First-principles data

PBEsol on r2SCAN+rVV10 geometries gives Ruddlesden-Popper Sr2ZrO4 (stress-free, space group P42/ncm, the ideal Ruddlesden-Popper cell's axes a ≤ b) (remark: this method missed its lab check) an optical dielectric constant along the a axis of 4.22, a b-axis optical permittivity of 4.22 and an optical-frequency dielectric constant for E ∥ c of 4.18.
DFT-LDA gives rutile TiO2 with 2 In for Ti and 2 Ta for Ti in 8 formula units (lowest arrangement found, stress-free, space group Ima2, the ideal rutile cell's axes a ≤ b) (remark: the same calculation in PBEsol on the r2SCAN+rVV10 structure missed its lab check) an optical dielectric constant along the a axis of 6.07, a b-axis optical permittivity of 6.07 and an optical-frequency dielectric constant for E ∥ c of 6.71.
PBEsol on r2SCAN+rVV10 geometries predicts that a rutile TiO<sub>2</sub> supercell (8 formula units) containing 1 oxygen vacancy and 2 La substituting for Ti (lowest arrangement found, (001) film at +2% biaxial strain, space group P1, the ideal rutile cell's axes a ≤ b) (remark: this method missed its lab check; the rutile cell is partly reconstructed) has an optical dielectric constant along the a axis of 4.93, a b-axis optical permittivity of 5.05 and an optical-frequency dielectric constant for E ∥ c of 5.48.
DFT-LDA gives the layered Ruddlesden-Popper perovskite Ca<sub>3</sub>Hf<sub>2</sub>O<sub>7</sub> ((001) film at +2% biaxial strain, space group Cmc21, the ideal Ruddlesden-Popper cell's axes a ≤ b) (remark: the same calculation in PBEsol on the r2SCAN+rVV10 structure missed its lab check) an optical dielectric constant along the a axis of 4.26, a b-axis optical permittivity of 4.26 and an optical-frequency dielectric constant for E ∥ c of 4.14.
DFT (PBEsol) predicts that SrTiO<sub>3</sub> perovskite with 2 Y on Ti sites and 1 oxygen vacancy per 4 f.u. (lowest arrangement found, stress-free, space group Pm, pseudocubic axes a ≤ b ≤ c) (remark: the same calculation in PBEsol on the r2SCAN+rVV10 structure missed its lab check) has an optical dielectric constant along the a axis of 4.46, a b-axis optical permittivity of 4.55 and an optical-frequency dielectric constant for E ∥ c of 4.17.
DFT (PBEsol) gives anatase TiO2 with 2 Si for Ti in 8 formula units (one quasi-random cell, stress-free, space group C2/m, the ideal anatase cell's axes a ≤ b) (remark: the same calculation in PBEsol on the r2SCAN+rVV10 structure missed its lab check) an optical dielectric constant along the a axis of 5.91, a b-axis optical permittivity of 5.98 and an optical-frequency dielectric constant for E ∥ c of 5.74.
PBEsol on r2SCAN+rVV10 geometries gives rutile TiO2 with 1 Mg for Ti and 1 O vacancy in 8 formula units (lowest arrangement found, (101) film clamped to the lattice of IrO2, space group P1, the ideal rutile cell's axes) (remark: this method missed its lab check; for one orientation of the dopants) an optical dielectric constant along the a axis of 6.23, a b-axis optical permittivity of 6.04 and an optical-frequency dielectric constant for E ∥ c of 6.87.
DFT (PBEsol) predicts that a (111)-stacked superlattice of perovskite-structured SrTiO<sub>3</sub> and SrHfO<sub>3</sub> (1 and 1 cation planes in turn, stress-free, space group P21/c, pseudocubic axes a ≤ b ≤ c) (remark: the same calculation in PBEsol on the r2SCAN+rVV10 structure missed its lab check) has an optical dielectric constant along the a axis of 5.23, a b-axis optical permittivity of 5.25 and an optical-frequency dielectric constant for E ∥ c of 5.25.
r2SCAN+rVV10 gives layered perovskite Sr<sub>3</sub>Ti<sub>2</sub>O<sub>7</sub> (Ruddlesden-Popper type) with Hf occupying 2 of the Ti sites in every 2 formula units (lowest arrangement found, stress-free, space group Cc, the ideal Ruddlesden-Popper cell's axes a ≤ b) (remark: not checked against measurements; from finite fields, so perhaps 2-3% low) an optical dielectric constant along the a axis of 4.32, a b-axis optical permittivity of 4.32 and an optical-frequency dielectric constant for E ∥ c of 4.31.
PBEsol on r2SCAN+rVV10 geometries predicts that Hf-doped rutile TiO<sub>2</sub> (6 Hf replacing Ti in 8 formula units) (one quasi-random cell, stress-free, space group Cm, the ideal rutile cell's axes a ≤ b) (remark: this method missed its lab check) has an optical dielectric constant along the a axis of 5.07, a b-axis optical permittivity of 5.07 and an optical-frequency dielectric constant for E ∥ c of 5.79.
DFT-LDA gives perovskite SrTiO3 with 1 Y for Ti and 1 interstitial H in 8 formula units (lowest arrangement found, stress-free, space group P1, pseudocubic axes a ≤ b ≤ c) (remark: the same calculation in PBEsol on the r2SCAN+rVV10 structure missed its lab check) an optical dielectric constant along the a axis of 5.64, a b-axis optical permittivity of 5.40 and an optical-frequency dielectric constant for E ∥ c of 5.39.
DFT-LDA gives rutile TiO<sub>2</sub> codoped with 1 Al_Ti and 1 P_Ti per 16 f.u. (lowest arrangement found, stress-free, space group P1, the ideal rutile cell's axes a ≤ b) (remark: the same calculation in PBEsol on the r2SCAN+rVV10 structure missed its lab check; the rutile cell can't hold a distortion that may lower it) an optical dielectric constant along the a axis of 6.38, a b-axis optical permittivity of 6.43 and an optical-frequency dielectric constant for E ∥ c of 7.61.